lithium–germanium neutral-atom pair in isolation, lowest-lying state found, rV(r)/(Z_1Z_2) in atomic units by scalar-relativistic r2SCAN (remark: not checked against measurements) => V(r)/[Z₁Z₂e²/(4πε₀r)] at a separation of 0.3 Å 0.172, V(r)/[Z₁Z₂e²/(4πε₀r)] at a separation of 0.35 Å 0.140, V(r)/[Z₁Z₂e²/(4πε₀r)] at a separation of 0.4 Å 0.116, V(r)/[Z₁Z₂e²/(4πε₀r)] at a separation of 0.45 Å 0.0976, V(r)/[Z₁Z₂e²/(4πε₀r)] at a separation of 0.5 Å 0.0822, V(r)/[Z₁Z₂e²/(4πε₀r)] at a separation of 0.6 Å 0.0575
an isolated pair of neutral S and Cr atoms, lowest electronic state found, the interaction energy over the bare nuclei's repulsion by scalar-relativistic r2SCAN (remark: not checked against measurements) => V(r)/[Z₁Z₂e²/(4πε₀r)] at a separation of 0.5 Å 0.0727, V(r)/[Z₁Z₂e²/(4πε₀r)] at a separation of 0.6 Å 0.0514, V(r)/[Z₁Z₂e²/(4πε₀r)] at a separation of 0.7 Å 0.0368, V(r)/[Z₁Z₂e²/(4πε₀r)] at a separation of 0.8 Å 0.0251, V(r)/[Z₁Z₂e²/(4πε₀r)] at a separation of 0.9 Å 0.0169, V(r)/[Z₁Z₂e²/(4πε₀r)] at a separation of 1 Å 0.0115
an isolated pair of neutral V and I atoms, lowest electronic state found, the interaction energy over the bare nuclei's repulsion by scalar-relativistic r2SCAN (remark: not checked against measurements; r2SCAN's free V atom has a configuration that isn't the lowest in CCSD(T)) => V(r)/[Z₁Z₂e²/(4πε₀r)] at a separation of 1.6 Å 0.00130, V(r)/[Z₁Z₂e²/(4πε₀r)] at a separation of 1.8 Å 0.000457, V(r)/[Z₁Z₂e²/(4πε₀r)] at a separation of 2 Å -2.94e-05, V(r)/[Z₁Z₂e²/(4πε₀r)] at a separation of 2.2 Å -0.000298
chlorine–cobalt neutral-atom pair in isolation, lowest-lying state found, rV(r)/(Z_1Z_2) in atomic units by scalar-relativistic r2SCAN (remark: not checked against measurements) => V(r)/[Z₁Z₂e²/(4πε₀r)] at a separation of 0.2 Å 0.264, V(r)/[Z₁Z₂e²/(4πε₀r)] at a separation of 0.25 Å 0.207, V(r)/[Z₁Z₂e²/(4πε₀r)] at a separation of 0.3 Å 0.162, V(r)/[Z₁Z₂e²/(4πε₀r)] at a separation of 0.35 Å 0.127, V(r)/[Z₁Z₂e²/(4πε₀r)] at a separation of 0.4 Å 0.101, V(r)/[Z₁Z₂e²/(4πε₀r)] at a separation of 0.45 Å 0.0810
an isolated pair of neutral In and Hg atoms, lowest electronic state found, the interaction energy over the bare nuclei's repulsion by scalar-relativistic r2SCAN (remark: not checked against measurements) => V(r)/[Z₁Z₂e²/(4πε₀r)] at a separation of 0.9 Å 0.00824, V(r)/[Z₁Z₂e²/(4πε₀r)] at a separation of 1 Å 0.00585, V(r)/[Z₁Z₂e²/(4πε₀r)] at a separation of 1.1 Å 0.00419, V(r)/[Z₁Z₂e²/(4πε₀r)] at a separation of 1.2 Å 0.00302, V(r)/[Z₁Z₂e²/(4πε₀r)] at a separation of 1.3 Å 0.00214, V(r)/[Z₁Z₂e²/(4πε₀r)] at a separation of 1.4 Å 0.00151
carbon–bismuth neutral-atom pair in isolation, lowest-lying state found, rV(r)/(Z_1Z_2) in atomic units by scalar-relativistic r2SCAN (remark: not checked against measurements) => V(r)/[Z₁Z₂e²/(4πε₀r)] at a separation of 0.5 Å 0.0579, V(r)/[Z₁Z₂e²/(4πε₀r)] at a separation of 0.6 Å 0.0395, V(r)/[Z₁Z₂e²/(4πε₀r)] at a separation of 0.7 Å 0.0272
an isolated pair of neutral Ti and In atoms, lowest electronic state found, the interaction energy over the bare nuclei's repulsion by scalar-relativistic r2SCAN (remark: not checked against measurements; r2SCAN's free Ti atom has a configuration that isn't the lowest in CCSD(T)) => V(r)/[Z₁Z₂e²/(4πε₀r)] at a separation of 1 Å 0.00960, V(r)/[Z₁Z₂e²/(4πε₀r)] at a separation of 1.1 Å 0.00709, V(r)/[Z₁Z₂e²/(4πε₀r)] at a separation of 1.2 Å 0.00521, V(r)/[Z₁Z₂e²/(4πε₀r)] at a separation of 1.3 Å 0.00380, V(r)/[Z₁Z₂e²/(4πε₀r)] at a separation of 1.4 Å 0.00276, V(r)/[Z₁Z₂e²/(4πε₀r)] at a separation of 1.5 Å 0.00200
zinc–thallium neutral-atom pair in isolation, lowest-lying state found, rV(r)/(Z_1Z_2) in atomic units by scalar-relativistic r2SCAN (remark: not checked against measurements; lacks spin-orbit coupling, which matters here) => V(r)/[Z₁Z₂e²/(4πε₀r)] at a separation of 1.8 Å 0.000305, V(r)/[Z₁Z₂e²/(4πε₀r)] at a separation of 2 Å 0.000127, V(r)/[Z₁Z₂e²/(4πε₀r)] at a separation of 2.2 Å 3.79e-05, V(r)/[Z₁Z₂e²/(4πε₀r)] at a separation of 2.4 Å -5.49e-06, V(r)/[Z₁Z₂e²/(4πε₀r)] at a separation of 2.6 Å -2.46e-05
an isolated pair of neutral Pt and Bi atoms, lowest electronic state found, the interaction energy over the bare nuclei's repulsion by scalar-relativistic r2SCAN (remark: not checked against measurements) => V(r)/[Z₁Z₂e²/(4πε₀r)] at a separation of 0.45 Å 0.0404, V(r)/[Z₁Z₂e²/(4πε₀r)] at a separation of 0.5 Å 0.0313, V(r)/[Z₁Z₂e²/(4πε₀r)] at a separation of 0.6 Å 0.0198, V(r)/[Z₁Z₂e²/(4πε₀r)] at a separation of 0.7 Å 0.0132, V(r)/[Z₁Z₂e²/(4πε₀r)] at a separation of 0.8 Å 0.00888, V(r)/[Z₁Z₂e²/(4πε₀r)] at a separation of 0.9 Å 0.00611
an isolated pair of neutral Lu and Pt atoms, lowest electronic state found, the interaction energy over the bare nuclei's repulsion by scalar-relativistic r2SCAN (remark: not checked against measurements; lacks spin-orbit coupling, which matters here) => V(r)/[Z₁Z₂e²/(4πε₀r)] at a separation of 1.1 Å 0.00229, V(r)/[Z₁Z₂e²/(4πε₀r)] at a separation of 1.2 Å 0.00152, V(r)/[Z₁Z₂e²/(4πε₀r)] at a separation of 1.3 Å 0.000991, V(r)/[Z₁Z₂e²/(4πε₀r)] at a separation of 1.4 Å 0.000627, V(r)/[Z₁Z₂e²/(4πε₀r)] at a separation of 1.5 Å 0.000374, V(r)/[Z₁Z₂e²/(4πε₀r)] at a separation of 1.6 Å 0.000198
helium–nickel neutral-atom pair in isolation, lowest-lying state found, rV(r)/(Z_1Z_2) in atomic units by scalar-relativistic r2SCAN (remark: not checked against measurements) => V(r)/[Z₁Z₂e²/(4πε₀r)] at a separation of 1.2 Å 0.00385, V(r)/[Z₁Z₂e²/(4πε₀r)] at a separation of 1.3 Å 0.00268, V(r)/[Z₁Z₂e²/(4πε₀r)] at a separation of 1.4 Å 0.00201, V(r)/[Z₁Z₂e²/(4πε₀r)] at a separation of 1.5 Å 0.00149, V(r)/[Z₁Z₂e²/(4πε₀r)] at a separation of 1.6 Å 0.00114, V(r)/[Z₁Z₂e²/(4πε₀r)] at a separation of 1.8 Å 0.000786
hydrogen–gallium neutral-atom pair in isolation, lowest-lying state found, rV(r)/(Z_1Z_2) in atomic units by scalar-relativistic r2SCAN (remark: not checked against measurements) => V(r)/[Z₁Z₂e²/(4πε₀r)] at a separation of 0.6 Å 0.0535, V(r)/[Z₁Z₂e²/(4πε₀r)] at a separation of 0.7 Å 0.0374, V(r)/[Z₁Z₂e²/(4πε₀r)] at a separation of 0.8 Å 0.0248, V(r)/[Z₁Z₂e²/(4πε₀r)] at a separation of 0.9 Å 0.0151, V(r)/[Z₁Z₂e²/(4πε₀r)] at a separation of 1 Å 0.00771, V(r)/[Z₁Z₂e²/(4πε₀r)] at a separation of 1.1 Å 0.00207
sodium–thallium neutral-atom pair in isolation, lowest-lying state found, rV(r)/(Z_1Z_2) in atomic units by scalar-relativistic r2SCAN (remark: not checked against measurements; lacks spin-orbit coupling, which matters here) => V(r)/[Z₁Z₂e²/(4πε₀r)] at a separation of 1.5 Å 0.00177, V(r)/[Z₁Z₂e²/(4πε₀r)] at a separation of 1.6 Å 0.00131, V(r)/[Z₁Z₂e²/(4πε₀r)] at a separation of 1.8 Å 0.000715, V(r)/[Z₁Z₂e²/(4πε₀r)] at a separation of 2 Å 0.000369, V(r)/[Z₁Z₂e²/(4πε₀r)] at a separation of 2.2 Å 0.000153, V(r)/[Z₁Z₂e²/(4πε₀r)] at a separation of 2.4 Å 2e-05
boron–iodine neutral-atom pair in isolation, lowest-lying state found, rV(r)/(Z_1Z_2) in atomic units by scalar-relativistic r2SCAN (remark: not checked against measurements) => V(r)/[Z₁Z₂e²/(4πε₀r)] at a separation of 0.5 Å 0.0787, V(r)/[Z₁Z₂e²/(4πε₀r)] at a separation of 0.6 Å 0.0551, V(r)/[Z₁Z₂e²/(4πε₀r)] at a separation of 0.7 Å 0.0390, V(r)/[Z₁Z₂e²/(4πε₀r)] at a separation of 0.8 Å 0.0283, V(r)/[Z₁Z₂e²/(4πε₀r)] at a separation of 0.9 Å 0.0210, V(r)/[Z₁Z₂e²/(4πε₀r)] at a separation of 1 Å 0.0156
an isolated pair of neutral Si atoms, lowest electronic state found, the interaction energy over the bare nuclei's repulsion by scalar-relativistic r2SCAN (remark: not checked against measurements) => V(r)/[Z₁Z₂e²/(4πε₀r)] at a separation of 1.5 Å 0.00241, V(r)/[Z₁Z₂e²/(4πε₀r)] at a separation of 1.6 Å 0.000921, V(r)/[Z₁Z₂e²/(4πε₀r)] at a separation of 1.8 Å -0.00106, V(r)/[Z₁Z₂e²/(4πε₀r)] at a separation of 2 Å -0.00219
an isolated pair of neutral In and Sn atoms, lowest electronic state found, the interaction energy over the bare nuclei's repulsion by scalar-relativistic r2SCAN (remark: not checked against measurements) => V(r)/[Z₁Z₂e²/(4πε₀r)] at a separation of 0.8 Å 0.0156, V(r)/[Z₁Z₂e²/(4πε₀r)] at a separation of 0.9 Å 0.0112, V(r)/[Z₁Z₂e²/(4πε₀r)] at a separation of 1 Å 0.00802, V(r)/[Z₁Z₂e²/(4πε₀r)] at a separation of 1.1 Å 0.00567, V(r)/[Z₁Z₂e²/(4πε₀r)] at a separation of 1.2 Å 0.00397, V(r)/[Z₁Z₂e²/(4πε₀r)] at a separation of 1.3 Å 0.00276
molybdenum–cesium neutral-atom pair in isolation, lowest-lying state found, rV(r)/(Z_1Z_2) in atomic units by scalar-relativistic r2SCAN (remark: not checked against measurements) => V(r)/[Z₁Z₂e²/(4πε₀r)] at a separation of 0.8 Å 0.0157, V(r)/[Z₁Z₂e²/(4πε₀r)] at a separation of 0.9 Å 0.0113, V(r)/[Z₁Z₂e²/(4πε₀r)] at a separation of 1 Å 0.00830, V(r)/[Z₁Z₂e²/(4πε₀r)] at a separation of 1.1 Å 0.00610, V(r)/[Z₁Z₂e²/(4πε₀r)] at a separation of 1.2 Å 0.00448, V(r)/[Z₁Z₂e²/(4πε₀r)] at a separation of 1.3 Å 0.00330
iron–copper neutral-atom pair in isolation, lowest-lying state found, rV(r)/(Z_1Z_2) in atomic units by scalar-relativistic r2SCAN (remark: not checked against measurements) => V(r)/[Z₁Z₂e²/(4πε₀r)] at a separation of 0.6 Å 0.0340, V(r)/[Z₁Z₂e²/(4πε₀r)] at a separation of 0.7 Å 0.0223, V(r)/[Z₁Z₂e²/(4πε₀r)] at a separation of 0.8 Å 0.0152, V(r)/[Z₁Z₂e²/(4πε₀r)] at a separation of 0.9 Å 0.0104, V(r)/[Z₁Z₂e²/(4πε₀r)] at a separation of 1 Å 0.00701, V(r)/[Z₁Z₂e²/(4πε₀r)] at a separation of 1.1 Å 0.00469
silver–tantalum neutral-atom pair in isolation, lowest-lying state found, rV(r)/(Z_1Z_2) in atomic units by scalar-relativistic r2SCAN (remark: not checked against measurements) => V(r)/[Z₁Z₂e²/(4πε₀r)] at a separation of 0.9 Å 0.00725, V(r)/[Z₁Z₂e²/(4πε₀r)] at a separation of 1 Å 0.00491
an isolated pair of neutral N and Fe atoms, lowest electronic state found, the interaction energy over the bare nuclei's repulsion by scalar-relativistic r2SCAN (remark: not checked against measurements) => V(r)/[Z₁Z₂e²/(4πε₀r)] at a separation of 0.9 Å 0.00968, V(r)/[Z₁Z₂e²/(4πε₀r)] at a separation of 1 Å 0.00543, V(r)/[Z₁Z₂e²/(4πε₀r)] at a separation of 1.1 Å 0.00258, V(r)/[Z₁Z₂e²/(4πε₀r)] at a separation of 1.2 Å 0.000701, V(r)/[Z₁Z₂e²/(4πε₀r)] at a separation of 1.3 Å -0.000545, V(r)/[Z₁Z₂e²/(4πε₀r)] at a separation of 1.4 Å -0.00134
vanadium–xenon neutral-atom pair in isolation, lowest-lying state found, rV(r)/(Z_1Z_2) in atomic units by scalar-relativistic r2SCAN (remark: not checked against measurements; r2SCAN's free V atom has a configuration that isn't the lowest in CCSD(T)) => V(r)/[Z₁Z₂e²/(4πε₀r)] at a separation of 2.8 Å 7.94e-06, V(r)/[Z₁Z₂e²/(4πε₀r)] at a separation of 3 Å -3.14e-06
iron–arsenic neutral-atom pair in isolation, lowest-lying state found, rV(r)/(Z_1Z_2) in atomic units by scalar-relativistic r2SCAN (remark: not checked against measurements) => V(r)/[Z₁Z₂e²/(4πε₀r)] at a separation of 0.6 Å 0.0366, V(r)/[Z₁Z₂e²/(4πε₀r)] at a separation of 0.7 Å 0.0254, V(r)/[Z₁Z₂e²/(4πε₀r)] at a separation of 0.8 Å 0.0175, V(r)/[Z₁Z₂e²/(4πε₀r)] at a separation of 0.9 Å 0.0119, V(r)/[Z₁Z₂e²/(4πε₀r)] at a separation of 1 Å 0.00809, V(r)/[Z₁Z₂e²/(4πε₀r)] at a separation of 1.1 Å 0.00545
an isolated pair of neutral S and Kr atoms, lowest electronic state found, the interaction energy over the bare nuclei's repulsion by scalar-relativistic r2SCAN (remark: not checked against measurements) => V(r)/[Z₁Z₂e²/(4πε₀r)] at a separation of 1.1 Å 0.0103, V(r)/[Z₁Z₂e²/(4πε₀r)] at a separation of 1.2 Å 0.00736, V(r)/[Z₁Z₂e²/(4πε₀r)] at a separation of 1.3 Å 0.00518, V(r)/[Z₁Z₂e²/(4πε₀r)] at a separation of 1.4 Å 0.00360, V(r)/[Z₁Z₂e²/(4πε₀r)] at a separation of 1.5 Å 0.00248, V(r)/[Z₁Z₂e²/(4πε₀r)] at a separation of 1.6 Å 0.00170
beryllium–zirconium neutral-atom pair in isolation, lowest-lying state found, rV(r)/(Z_1Z_2) in atomic units by scalar-relativistic r2SCAN (remark: not checked against measurements; r2SCAN's free Zr atom has a configuration that isn't the lowest in CCSD(T)) => V(r)/[Z₁Z₂e²/(4πε₀r)] at a separation of 0.7 Å 0.0418, V(r)/[Z₁Z₂e²/(4πε₀r)] at a separation of 0.8 Å 0.0302, V(r)/[Z₁Z₂e²/(4πε₀r)] at a separation of 0.9 Å 0.0214, V(r)/[Z₁Z₂e²/(4πε₀r)] at a separation of 1 Å 0.0149, V(r)/[Z₁Z₂e²/(4πε₀r)] at a separation of 1.1 Å 0.0103, V(r)/[Z₁Z₂e²/(4πε₀r)] at a separation of 1.2 Å 0.00717